DFT results

Calculations on MoSnS₃Se (P3m1, No. 156) with PBE+D3(BJ) yield a ρ of 5.281 g cm⁻³, a mean distance to the closest neighbouring atom of 2.510 angstrom, a cell length a of 3.477 angstrom, a unit-cell parameter c of 11.71 angstrom and an average Mo-site bond length (6 nearest neighbors) of 2.514 angstrom. With PBE, we obtain for WPt6Al6 (Cm) (-3% biaxial strain in the (001) plane) a DOS within ~0.4 eV of E_F of 0.436 states/eV per atom. With PBEsol, we obtain for PtNi₃SiGe₃ (Pm, No. 6) (-0.8% (001) biaxial strain) a cell length a of 5.329 angstrom, a unit-cell edge length b of 3.451 angstrom, a unit-cell parameter c of 5.876 angstrom, a ρ of 9.484 g cm⁻³, a mean distance to the closest neighbouring atom of 2.340 angstrom and a minimum distance from Ge to its nearest neighbors of 2.298 angstrom. Calculations on ordered Hf₀.₅Zr₀.₅N (P-6m2, No. 187) with PBE (remark: doubtful) yield an average Fermi velocity of 4.615 10⁵ m/s. Calculations on Nd₂NiO₄ (I4/mmm, No. 139) (-2% (110) biaxial strain) with PET-OMat-S (machine-learned potential) yield an E_strained − E_unstrained of 10.65 meV atom⁻¹ and an average in-plane stress (tensile positive) of -6.340 GPa. With PET-OMAD-S (machine-learned potential), we obtain for In₃P₂N (Cmc2₁, No. 36) a formation energy of -0.09 eV atom⁻¹. Calculations on ordered In₀.₇₅Ga₀.₂₅Te (I422, No. 97) with r2SCAN (remark: doubtful: it includes the strain energy of another functional's geometry) yield a formation energy of -0.30 eV atom⁻¹. Calculations on InGaAlN₃ (Imm2, No. 44) (+1.2% (001) biaxial strain) with PBEsol yield an atomic volume of 12.4 Å^3/atom.